DFT results

compound	space group	case	method	remark	²⁹Si A-tensor principal component of least magnitude [MHz]	²⁹Si principal hyperfine coupling constant (intermediate in magnitude) [MHz]	largest-magnitude principal value of the ²⁹Si hyperfine tensor [MHz]
diamond cubic silicon	Fd-3m	point defect Zn_{Si}, charge -1, spin 1/2, about Cs symmetry, nucleus: Si with 3 Si at 2.33 to 2.36 Å and 1 Zn at 2.36 Å, 3.87 Å from the atom with the most spin, mean of 2 alike	HSE06 hybrid DFT	the isotropic part lacks core polarization	-8.16	-8.78	-23.4